crystal & symmetry & case & method & remark & result \\
\hline
Mn2B & I4/mcm & Co substituting for Mn, 1 in 16 & HSE06 & doubtful & net spin magnetization integrated over the cell 41.28 μB \\
HfInCuSe$_{4}$ & No. 74 & Mn on the Cu site, 1 in every 4 substituted & SCAN+rVV10 & doubtful: the moment doesn't fit the electron count, so bands are partly filled on this k-mesh & net spin magnetization integrated over the cell 5.323 μB; largest on-site spin moment 4.353 μB \\
AlSb & F-43m & Mo substituting for Al, 1 in 16 & HLE17 & - & net spin magnetization integrated over the cell 0.999 μB; largest on-site spin moment 1.125 μB \\
ZrSc$_{2}$Ba$_{3}$O$_{9}$ & No. 164 & Ti on the Sc site, 1 in every 4 substituted & HISS & - & net spin magnetization integrated over the cell 3 μB; largest on-site spin moment 0.534 μB \\
InSiTe$_{3}$ & No. 162 & W on the Te site, 1 in every 18 substituted & vdW-DF & doubtful: the moment doesn't fit the electron count, so bands are partly filled on this k-mesh & net spin magnetization integrated over the cell 0.789 μB; largest on-site spin moment 0.723 μB \\
tetragonal PbTiO3 & P4mm & Au substituting for Ti, 1 in 8 & r2SCAN & - & net spin magnetization integrated over the cell 1 μB; largest on-site spin moment 0.521 μB \\
Mg3Cd2HgS6 & Cm & Cu substituting for Cd (site 2 of 2), 1 in 6 & r2SCAN & - & net spin magnetization integrated over the cell 1 μB; largest on-site spin moment 0.450 μB \\
PdCs$_{2}$S$_{2}$ & No. 71 & Cl on the S site, 1 in every 14 substituted & TASK & - & net spin magnetization integrated over the cell 1 μB; largest on-site spin moment 0.518 μB \\
ScRbF$_{2}$Cl$_{2}$ & No. 123 & neutral Cl vacancy, 24-atom host supercell & r2SCAN & - & net spin magnetization integrated over the cell 1 μB; largest on-site spin moment 0.246 μB \\
Tl$_{3}$OAt & No. 194 & neutral At vacancy, 30-atom host supercell & HSE06 & doubtful & net spin magnetization integrated over the cell 1 μB \\
Pb$_{2}$CsCl$_{5}$ & No. 71 & neutral Cl vacancy (4-fold site), 32-atom host supercell & SCAN+rVV10 & - & net spin magnetization integrated over the cell 1 μB; largest on-site spin moment 0.148 μB \\
GeSi3 & Pmm2 & neutral Si vacancy (next to 2 Ge and 2 Si), 32-atom cell & SCAN+rVV10 & doubtful: the moment doesn't fit the electron count, so bands are partly filled on this k-mesh & net spin magnetization integrated over the cell 0.813 μB; largest on-site spin moment 0.183 μB \\
AgAlO2 & Pna21 & Ni substituting for Al, 1 in 8 & r2SCAN+rVV10 & - & net spin magnetization integrated over the cell 3 μB; largest on-site spin moment 1.945 μB \\
fct PtCo & - & Bi on the Co site, 1 in every 16 substituted & PBEsol & doubtful & net spin magnetization integrated over the cell 33.56 μB \\
MgBaO$_{2}$ & No. 152 & neutral Ba vacancy, 36-atom host supercell & r2SCAN & - & net spin magnetization integrated over the cell 2 μB; largest on-site spin moment 0.271 μB \\
Sr$_{2}$AsCl & No. 166 & neutral As antisite on the Cl site, 28-atom host supercell & r2SCAN+rVV10 & doubtful: the moment doesn't fit the electron count, so bands are partly filled on this k-mesh & net spin magnetization integrated over the cell 1.773 μB; largest on-site spin moment 0.496 μB \\
Pb4S3Te & Amm2 & neutral Pb-on-Te antisite, 32-atom cell & OFR2 & doubtful: the moment doesn't fit the electron count, so bands are partly filled on this k-mesh & net spin magnetization integrated over the cell 1.122 μB; largest on-site spin moment 0.204 μB \\
SnCs$_{2}$Cl$_{4}$Br$_{2}$ & No. 139 & neutral Cl interstitial, 36-atom host supercell & PBEsol & - & net spin magnetization integrated over the cell 1 μB; largest on-site spin moment 0.466 μB \\
Gd$_{2}$GeO$_{5}$ & No. 14 & Sc on the Ge site, 1 in every 4 substituted & PBEsol & - & net spin magnetization integrated over the cell 55 μB; largest on-site spin moment 6.849 μB \\
SrSiO$_{3}$ & No. 221 & La on the Sr site, 1 in every 8 substituted & TASK & doubtful & net spin magnetization integrated over the cell 0.422 μB; largest on-site spin moment 0.038 μB \\
2H-BaNiO3 & P63/mmc & Re substituting for Ni, 1 in 6 & PBEsol+U & - & net spin magnetization integrated over the cell 3 μB; largest on-site spin moment 1.499 μB \\
MgCd2Zn4S7 & Cm & neutral Cd vacancy (site 1 of 2), 28-atom cell & r2SCAN+D3(BJ) & doubtful: the moment doesn't fit the electron count, so bands are partly filled on this k-mesh & net spin magnetization integrated over the cell 1.835 μB; largest on-site spin moment 0.325 μB \\
ZrHf$_{3}$Sr$_{4}$O$_{12}$ & No. 2 & As on the O site (site 6 of 6), 1 in every 24 substituted & r2SCAN+D3(BJ) & - & net spin magnetization integrated over the cell 1 μB; largest on-site spin moment 0.440 μB \\
Zn$_{7}$MgS$_{5}$Se$_{3}$ & No. 8 & As on the S site (site 3 of 5), 1 in every 10 substituted & r2SCAN & doubtful & net spin magnetization integrated over the cell 0.333 μB; largest on-site spin moment 0.104 μB \\